[PW91] Au3Ga3Sb2 in Pmm2: calculated band-gap energy = 0.00 eV
[GGA-PBE] Sb2MnFeO6 in R3, rhombohedral (remark: not the ground state): cell volume per atom = 13.1 Å3/atom
[r2SCAN meta-GGA] YSc2InN4 in C2/m, monoclinic (remark: doubtful: it includes the strain energy of another functional's geometry): E_f = -1.55 eV/atom
[GGA-PBE] Li2ReMoO6 in R-3, rhombohedral: mean density of states in a window of roughly ±0.2 eV centred on EF = 0.452 states/eV per atom